MN12-SX run on 2H-ScCuO2 finished: theoretical largest gap near E_F = 3.720 eV, theoretical occupied-unoccupied gap = 3.720 eV; vs measured: ScCuO2 (phase not stated): optical gap = 3.3 eV
OFR2 run on TaCo2Al (space group Fm-3m), Pd_{Co} defect, 1 in 16 finished: density of electronic states g(E) within roughly 0.4 eV on either side of the Fermi level = 0.288 states/eV per atom, spin polarisation near the Fermi level = 40.23 %, total magnetic moment per cell = 17 μB, largest single-site spin moment (m_max) = 1.160 μB
MS1 run on Mg3WO6 (space group P21/c), (010) surface, 10.6 Å film (remark: doubtful: it includes the strain energy of another functional's geometry) finished: surface formation energy = 1.14 J/m2
HSE06 hybrid DFT run on SrBiVO5 (space group P-1), Cl_{O} defect (site 3 of 5), 1 in 20 finished: substitutional energy = 2.43 eV
DFT-LDA run on Cs2NaNbOF5 (space group I4mm), neutral Na interstitial, 30-atom cell, from the pure elements (remark: doubtful: it includes the strain energy of another functional's geometry) finished: formation enthalpy = 1.39 eV
N12 run on Ag7Al3(001) surface (space group P-1), 14.0 Å film finished: WF = 3.94 eV
PET-OMAD-S (machine-learned potential) run on CoAl6Ge2 (space group P31m), V_{Ge}[0] defect, 27-atom cell, from the pure elements finished: formation enthalpy = 1.21 eV
r2SCAN+D3(BJ)-ATM run on K2PtSb2 (space group Cmcm), (100) surface, 13.8 Å film (remark: doubtful: the cells may differ in a second way, such as a distortion that only some of them made, so their differences needn't come from the stated change) finished: theoretical smallest direct gap = 0.511 eV